Simulation summary

Formula & Symmetry & System & Theory & Remark & Result \\
\hline
BaPbCoGe2 & I4mm & on the lattice of BaPbRhGe2 & HSE06 & - & electronic density of states near the Fermi level (within about 0.2 eV) 0.375 states/eV per atom \\
Y$_3$PSb$_2$ & P$\bar{3}$m1 & under biaxial strain of -0.75% in the (0001) plane & r2SCAN & - & electronic density of states near the Fermi level (within about 0.2 eV) 0.137 states/eV per atom; E(ε) − E(0) 1.148 meV per atom; direction-averaged in-plane stress σ$_{ip}$ (positive for tension) -0.938 GPa \\
Y$_2$Ni$_4$In$_3$ & P$\bar{3}$m1 & at the lattice parameters of Y$_2$Pd$_4$In$_3$ & HSE06 & - & electronic density of states near the Fermi level (within about 0.2 eV) 0.413 states/eV per atom \\
Hf$_3$Co$_2$Ag$_3$ & P$\bar{6}$2m & - & r2SCAN+rVV10 & - & electronic density of states near the Fermi level (within about 0.2 eV) 0.578 states/eV per atom \\
Ti2WAl2 & C2/m & +2.4% biaxial strain in the (001) plane & HSE06 & - & electronic density of states near the Fermi level (within about 0.2 eV) 0.363 states/eV per atom; E(ε) − E(0) 17.31 meV per atom; direction-averaged in-plane stress σ$_{ip}$ (positive for tension) 6.955 GPa \\
Sn$_3$Te$_4$ & R$\bar{3}$m & at the lattice parameters of Pt$_3$Te$_4$ & HSE12s & - & electronic density of states near the Fermi level (within about 0.2 eV) 0.231 states/eV per atom \\
FeCo$_7$ & Pmmm & - & rMS-RPBEl & - & electronic density of states near the Fermi level (within about 0.2 eV) 0.632 states/eV per atom; spin polarization near E$_F$ -55.22 %; largest local spin magnetic moment μ$_{spin}$ 2.737 μ_B \\
ZrTe$_2$ (zirconium(IV) telluride) & - & atomically thin sheet & rSCAN & - & electronic density of states near the Fermi level (within about 0.2 eV) 0.241 states/eV per atom \\
TaPd$_2$Al & P6$_3$/mmc & - & AM05 & - & electronic density of states near the Fermi level (within about 0.2 eV) 0.618 states/eV per atom \\
Lu$_3$Co$_2$Zn & P4/mmm & at the lattice parameters of Y$_3$Co$_2$Zn & PBEsol+SOC & - & electronic density of states near the Fermi level (within about 0.2 eV) 0.578 states/eV per atom; largest local spin magnetic moment μ$_{spin}$ 0.576 μ_B; maximum on-site orbital magnetic moment (absolute value) 0.052 μ_B \\
La4Pb2O & I4/mmm & - & vdW-DF & doubtful: the average over energy may be far from the value at the Fermi level itself, and can even change the other way & electronic density of states near the Fermi level (within about 0.2 eV) 1.257 states/eV per atom \\
BaAg2Ge2 & I4/mmm & +0.8% uniaxial strain along [100] & MVS & - & electronic density of states near the Fermi level (within about 0.2 eV) 0.362 states/eV per atom \\